ordered Hf₀.₂₅Zr₀.₂₅Ti₁.₅Ge in Amm2, orthorhombic; PET-OMAD-S (machine-learned potential); polycrystalline shear modulus in the Voigt-Reuss-Hill approximation 56.84 GPa; E_VRH 147.9 GPa; highest zone-center phonon frequency of the computed cell 320.7 cm⁻¹; formation energy referenced to the I4mm phases of ZrTi₃Ge₂ and HfTi₃Ge₂ 0.083 meV per atom; Poisson's ratio from the Hill-averaged bulk and shear moduli 0.301; longitudinal sound velocity vl (polycrystalline) 5.326 km/s